compound & space group & functional & remark & net magnetic moment [μB/atom] \\
\hline
Ba$_{3}$Bi$_{2}$CrO$_{3}$ & No. 187 & r2SCAN & - & 0.00 \\
KO$_{6}$SbW & No. 5 & r2SCAN & - & 0.00 \\
FeLaO$_{4}$Sr & No. 107 & r2SCAN+U & - & 0.00 \\
H$_{4}$Na$_{2}$Pt & No. 123 & r2SCAN & - & 0.00 \\
Hg$_{3}$O$_{4}$Tl$_{4}$ & No. 10 & r2SCAN & - & 0.00 \\
Ti2CBr2 & P-3m1 & r2SCAN+rVV10 & - & 0.00 \\
Ni$_{2}$SiTh & No. 63 & r2SCAN & - & 0.00 \\
Fe$_{2}$O$_{4}$Sr & No. 40 & r2SCAN & - & 0.00 \\
IrO$_{4}$V & No. 113 & PBE & - & 0.00 \\
AcTe$_{2}$Tl & No. 225 & optB88-vdW & - & 0.00 \\
Cl$_{4}$Cr$_{5}$S$_{3}$ & No. 1 & r2SCAN+rVV10 & - & 0.00 \\
PbFCl-type CaBrF & P4/nmm & rev-vdW-DF2 & - & 0.00 \\
CsFeO$_{4}$Ti & No. 33 & r2SCAN+U & - & 0.00 \\
B$_{3}$C$_{2}$U$_{2}$ & No. 65 & r2SCAN & - & 0.00 \\
B$_{2}$C$_{2}$Mg & No. 58 & r2SCAN & - & 0.00 \\
F$_{2}$O$_{4}$SbTa & No. 24 & r2SCAN & - & 0.00 \\
Lu$_{7}$Ru$_{2}$Te$_{2}$ & No. 44 & PBE & - & 0.00 \\
AgF$_{6}$K$_{2}$ & No. 139 & r2SCANh & - & 0.00 \\
BiHgK & No. 194 & r2SCAN & - & 0.00 \\
Cs9Mn2O2F9 & I4/mmm & r2SCAN+U & - & 0.00 \\
Cr$_{3}$F$_{2}$IrO$_{6}$ & No. 65 & r2SCAN & - & 0.58 \\
Al$_{3}$Fe$_{2}$NaO$_{9}$ & No. 147 & r2SCAN & - & 0.00 \\
Br$_{7}$Rb & No. 8 & r2SCAN+rVV10 & - & 0.00 \\
Na3NdO3 & Imma & r2SCAN & 4f moments left out & 0.00 \\
Hf$_{6}$Ni$_{16}$Si$_{7}$ & No. 225 & r2SCAN & - & 0.00 \\
CsF$_{3}$ & No. 166 & PBE0 & - & 0.00 \\
O$_{4}$PtRh$_{2}$ & No. 166 & r2SCAN+rVV10 & - & 0.00 \\
F$_{6}$LiSnTl & No. 149 & r2SCAN+rVV10 & - & 0.00 \\
Mg$_{5}$MnNiO$_{8}$ & No. 71 & PBE & - & 0.33 \\
Al$_{2}$RaTe$_{4}$ & No. 97 & r2SCAN+rVV10 & - & 0.00 \\
LiO$_{3}$Ta & No. 52 & r2SCAN & - & 0.00 \\
TiSbI3Cl4 & P-3 & r2SCAN+D4 & - & 0.00 \\